hybrid DFT (HSE06) run on AlN, substitutional Ti impurity at the Al site, charge 0, spin 1/2, about Cs symmetry, nucleus: Al with 4 N at 1.86 to 1.90 Å, 3.17 Å from the atom with the most spin, mean of 2 alike finished: ²⁷Al C_Q = 2.02 MHz, EFG asymmetry parameter η = 0.54, integrated spin magnetization in the atom's Voronoi volume = 0.005 electrons, local s-channel spin population (PAW-sphere projection) = 0.001 electrons, p-orbital spin population in the atom's PAW sphere = 0.002 electrons
r2SCAN on HSE06 geometries run on alpha-Al2O3 (space group R-3c), C on O's site next to F on O's site, charge +1, spin 1, about C1 symmetry, nucleus: Al with 4 O at 1.80 to 1.91 Å, 1 F at 1.97 Å and 1 C at 2.09 Å, 2.09 Å from the atom with the most spin (remark: the ground state is unsure) finished: ²⁷Al C_Q = 9.68 MHz, integrated spin magnetization in the atom's Voronoi volume = 0.071 electrons